cubic AlNi (Pm-3m), bound H–vacancy pair, with the vacancy on the Al site, by RPBE on rescaled r2SCAN geometries (remark: not checked against measurements; the lone vacancy reconstructs, with one Ni atom moved from its own site to a site of Al) => log10 of the vacancy-to-host-atom ratio at which half of the hydrogen is trapped at 100 °C -8.5, log10 of the vacancy-to-host-atom ratio at which half of the hydrogen is trapped at 400 °C -4.7, log10 of the vacancy-to-host-atom ratio at which half of the hydrogen is trapped at 800 °C -3.0
RhAl (Pm-3m), H trapped at a vacancy of Rh by PBEsol on rescaled r2SCAN geometries (remark: not checked against measurements) => log10 of the vacancy-to-host-atom ratio at which half of the hydrogen is trapped at 100 °C -11.1, log10 of the vacancy-to-host-atom ratio at which half of the hydrogen is trapped at 400 °C -6.2, log10 of the vacancy-to-host-atom ratio at which half of the hydrogen is trapped at 800 °C -3.9
hexagonal TaN (P-62m), bound H–vacancy pair, with the vacancy on the Ta site,, lowest-energy Ta site by r2SCAN+rVV10 on rescaled r2SCAN geometries (remark: not checked against measurements) => log10 of the vacancy-to-host-atom ratio at which half of the hydrogen is trapped at 100 °C -18.5, log10 of the vacancy-to-host-atom ratio at which half of the hydrogen is trapped at 400 °C -10.6, log10 of the vacancy-to-host-atom ratio at which half of the hydrogen is trapped at 800 °C -6.9
cubic ScAl3 (Pm-3m), bound H–vacancy pair, with the vacancy on the Sc site, by RPBE on rescaled r2SCAN geometries (remark: not checked against measurements) => log10 of the vacancy-to-host-atom ratio at which half of the hydrogen is trapped at 100 °C -3.0, log10 of the vacancy-to-host-atom ratio at which half of the hydrogen is trapped at 400 °C -2.0, log10 of the vacancy-to-host-atom ratio at which half of the hydrogen is trapped at 800 °C -1.5
orthorhombic TiSi2 (Fddd), bound H–vacancy pair, with the vacancy on the Ti site, by RPBE on rescaled r2SCAN geometries (remark: not checked against measurements) => log10 of the vacancy-to-host-atom ratio at which half of the hydrogen is trapped at 100 °C -4.4, log10 of the vacancy-to-host-atom ratio at which half of the hydrogen is trapped at 400 °C -2.6, log10 of the vacancy-to-host-atom ratio at which half of the hydrogen is trapped at 800 °C -1.8
hexagonal VSi2 (P6_222), bound H–vacancy pair, with the vacancy on the Si site, by RPBE on rescaled r2SCAN geometries (remark: not checked against measurements) => log10 of the vacancy-to-host-atom ratio at which half of the hydrogen is trapped at 100 °C -13.9, log10 of the vacancy-to-host-atom ratio at which half of the hydrogen is trapped at 400 °C -8.0, log10 of the vacancy-to-host-atom ratio at which half of the hydrogen is trapped at 800 °C -5.3
cubic TiN (Fm-3m), bound H–vacancy pair, with the vacancy on the Ti site, by PBEsol on rescaled r2SCAN geometries (remark: not checked against measurements) => log10 of the vacancy-to-host-atom ratio at which half of the hydrogen is trapped at 100 °C -26.0, log10 of the vacancy-to-host-atom ratio at which half of the hydrogen is trapped at 400 °C -14.8, log10 of the vacancy-to-host-atom ratio at which half of the hydrogen is trapped at 800 °C -9.5
cubic WN (Pm-3m), bound H–vacancy pair, with the vacancy on the N site, by r2SCAN+rVV10 on rescaled r2SCAN geometries (remark: not checked against measurements) => log10 of the vacancy-to-host-atom ratio at which half of the hydrogen is trapped at 100 °C -15.7, log10 of the vacancy-to-host-atom ratio at which half of the hydrogen is trapped at 400 °C -9.0, log10 of the vacancy-to-host-atom ratio at which half of the hydrogen is trapped at 800 °C -5.9
ZrB2 (P6/mmm), H trapped at a vacancy of Zr by RPBE on rescaled r2SCAN geometries (remark: not checked against measurements) => log10 of the vacancy-to-host-atom ratio at which half of the hydrogen is trapped at 100 °C -17.3, log10 of the vacancy-to-host-atom ratio at which half of the hydrogen is trapped at 400 °C -10.0, log10 of the vacancy-to-host-atom ratio at which half of the hydrogen is trapped at 800 °C -6.7
tetragonal RuO2 (P4_2/mnm), bound H–vacancy pair, with the vacancy on the O site, by r2SCAN+rVV10 on rescaled r2SCAN geometries (remark: not checked against measurements; run without spin, though r2SCAN would give the crystal moments) => log10 of the vacancy-to-host-atom ratio at which half of the hydrogen is trapped at 100 °C -17.9, log10 of the vacancy-to-host-atom ratio at which half of the hydrogen is trapped at 400 °C -9.9, log10 of the vacancy-to-host-atom ratio at which half of the hydrogen is trapped at 800 °C -6.3
cubic AlNi3 (Pm-3m), bound H–vacancy pair, with the vacancy on the Al site, by r²SCAN (remark: not checked against measurements; run without spin, though r2SCAN would give the crystal moments; run without spin, though it lies lower with spin) => log10 of the vacancy-to-host-atom ratio at which half of the hydrogen is trapped at 100 °C -4.2, log10 of the vacancy-to-host-atom ratio at which half of the hydrogen is trapped at 400 °C -3.2, log10 of the vacancy-to-host-atom ratio at which half of the hydrogen is trapped at 800 °C -2.8
orthorhombic IrSi (Pnma), bound H–vacancy pair, with the vacancy on the Si site, by r²SCAN (remark: not checked against measurements) => log10 of the vacancy-to-host-atom ratio at which half of the hydrogen is trapped at 100 °C -15.3, log10 of the vacancy-to-host-atom ratio at which half of the hydrogen is trapped at 400 °C -8.4, log10 of the vacancy-to-host-atom ratio at which half of the hydrogen is trapped at 800 °C -5.1
cubic AlOs (Pm-3m), bound H–vacancy pair, with the vacancy on the Os site, by r2SCAN+rVV10 on rescaled r2SCAN geometries (remark: not checked against measurements) => log10 of the vacancy-to-host-atom ratio at which half of the hydrogen is trapped at 100 °C -11.8, log10 of the vacancy-to-host-atom ratio at which half of the hydrogen is trapped at 400 °C -6.7, log10 of the vacancy-to-host-atom ratio at which half of the hydrogen is trapped at 800 °C -4.3
trigonal V2N (P-31m), bound H–vacancy pair, with the vacancy on the N site,, lowest-energy N site by RPBE on rescaled r2SCAN geometries (remark: not checked against measurements) => log10 of the vacancy-to-host-atom ratio at which half of the hydrogen is trapped at 100 °C -8.4, log10 of the vacancy-to-host-atom ratio at which half of the hydrogen is trapped at 400 °C -4.9, log10 of the vacancy-to-host-atom ratio at which half of the hydrogen is trapped at 800 °C -3.2
hexagonal TiB2 (P6/mmm), bound H–vacancy pair, with the vacancy on the Ti site, by PBEsol on rescaled r2SCAN geometries (remark: not checked against measurements) => log10 of the vacancy-to-host-atom ratio at which half of the hydrogen is trapped at 100 °C -17.5, log10 of the vacancy-to-host-atom ratio at which half of the hydrogen is trapped at 400 °C -10.2, log10 of the vacancy-to-host-atom ratio at which half of the hydrogen is trapped at 800 °C -6.8